Computed values

Cu3CS [Pmmm] by PET-OMAD-S (machine-learned potential) -> E<sub>f</sub> 0.5 eV/atom
trigonal Sn<sub>2</sub>Si<sub>6</sub>CGe<sub>7</sub> [P3m1] by DFT (PBEsol) -> E<sub>f</sub> 0.2 eV/atom
trigonal Ge<sub>5</sub>Si<sub>2</sub>C [P3m1] by PBE+SOC (remark: doubtful: it includes the strain energy of another functional's geometry) -> E<sub>f</sub> 0.4 eV/atom
trigonal ordered CuGa<sub>0.5</sub>Al<sub>0.5</sub>O<sub>2</sub> [P-3m1] by r2SCAN meta-GGA -> E<sub>f</sub> -1.9 eV/atom
rhombohedral Bi<sub>2</sub>RuFeO<sub>6</sub> [R3] by AM05 (remark: doubtful: it includes the strain energy of another functional's geometry) -> E<sub>f</sub> -1.0 eV/atom
Ca4PNbS8 [C2/m] by SevenNet-l3i5 (machine-learned potential) -> E<sub>f</sub> -1.2 eV/atom
hexagonal CrVS<sub>4</sub> [P-6m2] by r2SCAN meta-GGA (remark: doubtful: it includes the strain energy of another functional's geometry) -> E<sub>f</sub> -0.8 eV/atom
trigonal ordered GaP<sub>0.5</sub>As<sub>0.5</sub> [P3m1], ordering with P3m1 symmetry, 17% of pairs unlike by DFT-LDA -> E<sub>f</sub> -0.3 eV/atom
RuCo6Ni [Pm] by PET-OMat-S (machine-learned potential) -> E<sub>f</sub> 0.1 eV/atom
orthorhombic Pb<sub>2</sub>BiTaO<sub>6</sub> [Pmm2] by SevenNet-0 (machine-learned potential) (remark: doubtful: it includes the strain energy of another functional's geometry) -> E<sub>f</sub> -1.7 eV/atom
tetragonal Ca<sub>2</sub>BiNbO<sub>6</sub> [P4/mmm] by DFT (PBEsol) (remark: doubtful: it includes the strain energy of another functional's geometry) -> E<sub>f</sub> -2.2 eV/atom
monoclinic LaPTe<sub>3</sub> [P2<sub>1</sub>/m] by DFT (PBE) -> E<sub>f</sub> -0.7 eV/atom
Ga2Sb2SeTe5 [Pm] by PBE+D3(BJ) -> E<sub>f</sub> -0.2 eV/atom
FeTaS4 [Cmmm] by DFT (PBEsol) (remark: doubtful: it includes the strain energy of another functional's geometry) -> E<sub>f</sub> -0.7 eV/atom
PbSnF4 [C2221], started as C2221 (form 1) by DFT-LDA -> E<sub>f</sub> -2.5 eV/atom
hexagonal TiGeO<sub>4</sub> [P6<sub>3</sub>mc] by MACE-MPA-0+D3(BJ) (machine-learned potential) -> E<sub>f</sub> -2.4 eV/atom